Q: What does r²SCAN give for cubic Al1 Ir1 Os1 Ti1 (F-43m, #216)?
A: The calculated smallest valence-to-conduction band separation at the same k-point is 0.82 eV.

Task: estimate the HSE result for cubic Bi1 Li1 Pa1 Tc1 (F-43m, #216).
Answer: calculated smallest valence-to-conduction band separation at the same k-point 0.79 eV, ρ<sub>calc</sub> 11.88 g/cc and formation energy with respect to competing phases 254 meV per atom